First-principles data

Within r2SCAN, an In atom (neighbours O at 2.12, 2.13, 2.16, 2.21, 2.33 and 2.52 Å; nearest metal Zn at 3.05 Å) in amorphous InGaZnO4 (quenched structure 6, no defects) (remark: not checked against measurements; a learned potential made the glass) is found to have an initial-state In 1s binding-energy shift (relative to its element's mean in the defect-free film) of 0.36 eV.